| compound | symmetry | case | theory | remark | surface energy [J/m²] |
|---|---|---|---|---|---|
| YMg5Al9C10 | P1 | (001) surface | r²SCAN | - | 1.35 |
| (110)-oriented Cs3TlSiTe4 surface | P-43n | - | r²SCAN+rVV10 | - | 0.35 |
| (100)-oriented ordered Cs2.5Rb0.5InBiAs surface | C2/m | - | r²SCAN+rVV10 | - | 0.22 |
| (110)-oriented CsRbCdSnTe4 surface | I222 | - | r²SCAN+rVV10 | may be polar | 0.66 |
| PSe | P21/c | (10-2) surface | r²SCAN+rVV10 | - | 0.15 |
| (31-2)-oriented NOF3 surface | Cc | - | r²SCAN+rVV10 | - | 0.11 |
| (100)-oriented Cu2SCl surface | P-4m2 | - | r²SCAN | - | 0.38 |
| manganese iron nickel boride (MnFeNi2B4) | Pm | (10-1) surface | r²SCAN | - | 2.37 |
| cesium calcium cadmium fluoride (Cs2CaCdF6) | Fm-3m | (110) surface | r²SCAN | - | 0.59 |
| (021)-oriented Ir2GeTe surface | Pmc21 | - | r²SCAN+rVV10 | - | 1.06 |
| (100)-oriented Rb4La2BiSbF16 surface | P1 | - | r²SCAN | - | 0.41 |
| (11-20)-oriented ordered NaSnBr1.5Cl1.5 surface | R3 | - | r²SCAN+rVV10 | - | 0.22 |
| (331)-oriented zinc-blende GaN surface | F-43m | - | r²SCAN | may be polar | 2.64 |
| TiRu2O6 | P21/c | (100) surface | r²SCAN | - | 1.39 |
| Ti5NbTe2 | P-4m2 | (211) surface | r²SCAN+rVV10 | - | 1.58 |
| rubidium praseodymium cadmium sulfide (RbPrCdS3) | Cmcm | (130) surface | r²SCAN+rVV10 | - | 0.48 |
| (20-1)-oriented InSb2Se surface | C2/m | - | r²SCAN+rVV10 | - | 0.12 |
| palladium silicide (Pd3Si2) | P21/m | (102) surface | r²SCAN | perhaps lowered by a distortion | 1.20 |
| NaTaO3 | R-3c | (01-18) surface | r²SCAN | - | 1.22 |
| sodium silver oxide (Na4Ag2O) | P4/nmm | (101) surface | r²SCAN | - | 0.31 |
| (112)-oriented BeGeN2 surface | P-4m2 | - | r²SCAN | - | 2.31 |
| (11-20)-oriented ordered Ta0.5Nb0.5N surface | P-6 | - | r²SCAN | - | 2.89 |
| PtSn2O6 | P42/mnm | (100) surface | r²SCAN | - | 1.66 |
| vanadium sulfide (VS) | P63/mmc | (10-12) surface | r²SCAN | - | 1.22 |